Simulation summary

According to CCSD(T)//ωB97X-D3(BJ), the protolytic elimination of HCl from WCl5 + CH3OH to form W(CH3O)Cl4 in the gas phase (remark: the same calculation in ωB97M-V missed its lab check on transition metals' reaction enthalpies; strong spin-orbit coupling is left out) has a reaction enthalpy at 298 K of -50.5 kJ/mol.

At the optB88-vdW//PBE0-D3(BJ) level, the gas-phase reaction vtms → Si(CH3)2(CHCH2) + CH3 (vtms: vinyltrimethylsilane, SiC5H12) shows a reaction enthalpy at 298 K of 354.9 kJ/mol.

At the ωB97M-V//PBE0-D3(BJ) level, the gas-phase reaction Pb(OEt)2 → Pb(OH)(OEt) + C2H4 (remark: not checked against measurements) shows a reaction enthalpy at 298 K of 51.8 kJ/mol, a Gibbs energy of reaction at 298 K and 1 bar of 5 kJ/mol, a Gibbs energy of reaction at 500 K and 1 bar of -29 kJ/mol and a Gibbs energy of reaction at 700 K and 1 bar of -64 kJ/mol.

According to ωB97M-V//PBE0-D3(BJ) in PySCF, the gas-phase reaction TaF5 + SiH4 → TaHF4 + SiH3F (remark: not checked against measurements) has a reaction enthalpy at 298 K of 51.2 kJ/mol.

According to optB88-vdW//PBE0-D3(BJ), the gas-phase reaction Al(CH3)F2 → Al(CH3)F + F (remark: not checked against measurements) has a reaction enthalpy at 298 K of 658.5 kJ/mol.

According to ωB97M-V//PBE0-D3(BJ), the gas-phase reaction Zr(NMe2)3(OiPr) → ZrH(NMe2)3 + Me2CO (remark: not checked against measurements) has a reaction enthalpy at 298 K of 215.4 kJ/mol, a Gibbs energy of reaction at 298 K and 1 bar of 167 kJ/mol, a Gibbs energy of reaction at 500 K and 1 bar of 130 kJ/mol and a Gibbs energy of reaction at 700 K and 1 bar of 94 kJ/mol.

At the PW6B95-D3(BJ)//ωB97X-D3(BJ) level, the gas-phase ligand exchange Co(CH2CHCH2)(CO)3 + SiH2Cl2 → CoH(CO)3 + SiHCl2CH2CHCH2 (remark: not checked against measurements) shows a reaction enthalpy at 298 K of 46.9 kJ/mol.

According to RPBE//PBE0-D3(BJ), the gas-phase reaction SiI3OCH(CH2N(CH3)2)(CH3) → SiI3OCH(CH2NCH3)(CH3) + CH3 (remark: not checked against measurements; a species has a lower, rearranged form) has a reaction enthalpy at 298 K of 247.1 kJ/mol.